Simulation summary

r²SCAN gives the 193Ir Mössbauer spectrum of trigonal LaGaIrO6 (space group P-31c, #163) an iridium isomer shift referenced to metallic iridium of 0.90 mm/s.